First-principles data

Sr3MoN4 in Pbca by r2SCAN meta-GGA → bulk modulus B 68 GPa
Au-In-Ga compound AuIn₂Ga in R3m by r2SCAN meta-GGA → color coordinate L* 90, CIE a* 2, colour coordinate b* 3, CIELAB chroma C* 3